DFT results

formula  case  method  remark  initial-state Zn 1s binding-energy shift (relative to its element's mean in the defect-free film) [eV]  initial-state Zn 1s binding-energy shift (relative to the same atom without the defect) [eV]
amorphous In-Zn oxide (In:Zn = 1:1)  Zn atom (bonded to 4 O; 2.72 Å from the defect) at an O vacancy with one H 3.6 Å away (charge -1; as H on metal; the missing O was bonded to 1 In and 3 Zn; the metals nearest to the vacant site are In at 2.0 Å, Zn at 2.1 Å, In at 2.4 Å, In at 2.6 Å and Zn at 3.1 Å)  DFT-r2SCAN  not checked against measurements; a learned potential made the glass; it may ionize in a larger cell; metals trap two of the electrons, and in HSE06 such forms are almost never as stable as charge +1; without the cell's charged background, about 0.2 eV higher per unit of positive charge; with the core hole its sign may differ  0.07  0.06
amorphous In-Ga-Zn oxide (In:Ga:Zn = 1:3:6)  Zn atom (bonded to 4 O; 2.66 Å from the defect) at an O vacancy holding two H (charge +2; as one H on metal and a hydroxyl; the missing O was bonded to 4 Zn; nearest metals Zn at 1.8 Å, Zn at 2.1 Å, Zn at 2.7 Å, Zn at 2.9 Å and Ga at 3.5 Å)  DFT-r2SCAN  not checked against measurements; a learned potential made the glass; without the cell's charged background, about 0.2 eV higher per unit of positive charge; with the core hole its sign may differ  0.11  0.17
gallium zinc oxide (amorphous, 1 Ga per 1 Zn)  Zn atom (bonded to 4 O; 3.96 Å from the defect) at an O vacancy (charge 0; the missing O was bonded to 2 Ga and 2 Zn; nearest metals Ga at 1.2 Å, Ga at 1.6 Å, Zn at 2.4 Å, Zn at 2.4 Å and Zn at 3.4 Å)  DFT-r2SCAN  not checked against measurements; a learned potential made the glass; with the core hole its sign may differ  0.34  0.66
amorphous In-Zn oxide (In:Zn = 1:3)  Zn atom (bonded to 4 O; 3.82 Å from the defect) at interstitial H (charge -1; as a hydroxyl; nearest metals Zn at 2.3 Å, Zn at 2.5 Å, Zn at 2.7 Å, In at 2.7 Å and In at 2.7 Å)  DFT-r2SCAN  not checked against measurements; a learned potential made the glass; it may ionize in a larger cell; metals trap two of the electrons, and in HSE06 such forms are almost never as stable as charge +1; without the cell's charged background, about 0.2 eV higher per unit of positive charge; with the core hole its sign may differ  -0.01  -0.14
amorphous In-Zn oxide (In:Zn = 1:5)  Zn atom (bonded to 4 O; 3.90 Å from the defect) at an O vacancy holding one H (charge +1; as H on metal; the missing O was bonded to 2 In and 1 Zn; nearest metals Zn at 2.0 Å, In at 2.1 Å, In at 2.5 Å, Zn at 2.8 Å and Zn at 3.2 Å)  DFT-r2SCAN  not checked against measurements; a learned potential made the glass; without the cell's charged background, about 0.2 eV higher per unit of positive charge; with the core hole its sign may differ  -0.14  0.05